Simulation summary

RuIr3O8 [R-3], neutral O vacancy (next to 2 Ir and 1 Ru), 24-atom cell, from the pure elements; MACE-MPA-0 (machine-learned potential); ΔE_f 3.61 eV
Ti₃GaO₆ [No. 146]; r²SCAN; ΔH_mix relative to Ga₂O₃ (R3̄c) and Ti₂O₃ (R3̄c) 48.82 meV/atom
VPtSe₄, phosphorus substitutional on selenium (P_{Se}) (site 3 of 4) in a sheet, dopant: P, 3.12%; HSEsol; theoretical largest E_g near the Fermi energy 1.042 eV; theoretical electronic gap between occupied and empty levels 1.042 eV; net μ_spin per cell 7 μ_B; highest spin moment of any atom 1.334 μ_B
HfMnO₄ [No. 13]; r²SCAN (remark: not the ground state); enthalpy of formation -2.85 eV/atom
RuNiGaAl [No. 47], neutral ruthenium-on-nickel antisite defect (Ru_{Ni}), supercell of 32 atoms; r²SCAN; DOS within ~0.4 eV of E_F 0.241 states/eV per atom
InBi₃Te₄ [No. 139], (100) surface, 12.8 Å thick film; HSE (remark: doubtful); DOS within ~0.2 eV of E_F 0.415 states/eV per atom
Sn₂Ge₂SSe₇ [No. 156], neutral selenium vacancy (V_{Se}) (site 6 of 7), 36-atom simulation cell, with respect to the elemental phases; rev-vdW-DF2; ΔE_f 1.02 eV
Bi₅SbS₂Te₇ [No. 8], sheet, 1L; rVV10; electron affinity χ 4.73 eV
SrPdIn [No. 157], neutral palladium-on-strontium antisite defect (Pd_{Sr}), 27-atom simulation cell, with respect to the elemental phases; GGA-PBEsol (remark: doubtful); ΔE_f 1.56 eV
Ti2SiAsTe2 [P-4m2], sheet, 1 layer; r²SCAN+D3(BJ); average nearest-neighbor distance ⟨d_NN⟩ 2.682 angstrom; thickness excluding van der Waals radii 6.587 angstrom; a 3.580 angstrom
Ag₂CuIn₄ [No. 12], (001) surface, 16.2 Å thick film; r²SCAN+rVV10+SOC; DOS within ~0.2 eV of E_F 0.424 states/eV per atom
Hf₅Te₄ [No. 87], yttrium substitutional on hafnium (Y_{Hf}) (12-fold site), dopant: Y, 6.67%; HSE; DOS within ~0.4 eV of E_F 0.460 states/eV per atom